compound & space group & system & functional & remark & result \\
\hline
In$_2$AlP$_3$ & Pm, no. 6 & Si$_{\mathrm{Al}}$ (site 2 of 2), sublattice concentration 1/4 & GGA-PBEsol & - & substitution energy 1.63 eV \\
CdZn4S5 & Imm2 & - & r²SCAN & - & electron effective mass 0.19 m_e \\
Mo$_4$Cr$_3$ & I4/mmm, no. 139 & (100)-oriented surface, film thickness 4.5 Å & GGA-PBEsol & - & work function 4.10 eV \\
BSe & P$\bar{3}$m1, no. 164 & - & EV93 & - & electron effective mass 0.41 m_e \\
TaPt & - & slab cut parallel to the (110) plane, ~9 Å thick ({11-22} of the parent hexagonal lattice), outermost Pt replaced by Ni & GGA-PBEsol & - & work function 4.41 eV \\
Ga$_8$Al$_3$ & C2/m, no. 12 & (100)-oriented surface, film thickness 8.5 Å & GGA-PBEsol & doubtful: the cells may differ in a second way, such as a distortion that only some of them made, so their differences needn't come from the stated change & density of states within about 0.2 eV of the Fermi level 0.349 states/eV per atom \\
TiTaAl & P63/mmc & (10-10) surface, 3.9 Å film & r²SCAN & - & density of states within about 0.2 eV of the Fermi level 1.049 states/eV per atom \\
IrZnGa & P$\bar{6}$2m, no. 189 & (10$\bar{1}$0)-oriented surface, film thickness 8.2 Å & HSE & - & work function 4.55 eV \\
Ga$_8$Te$_5$S$_3$ & P3m1, no. 156 & - & HSE06+D3(BJ) & - & calculated widest gap near the Fermi level 0.730 eV; calculated gap between filled and empty levels 0.730 eV \\
BeHg$_5$Te$_6$ & Cm, no. 8 & (010)-oriented surface, film thickness 6.7 Å & GGA-PBEsol & - & ionization potential 5.04 eV \\
TaNb$_2$VN$_4$ & P3m1, no. 156 & (11$\bar{2}$0)-oriented surface, film thickness 4.3 Å & PBEsol+DMFT & - & calculated band gap 0.00 eV \\
Zr$_3$PdHg$_4$ & I4/mmm, no. 139 & - & rSCAN & doubtful: it includes the strain energy of another functional's geometry & energy of mixing from ZrHg and PdHg in the P4/mmm structure 49.89 meV/atom \\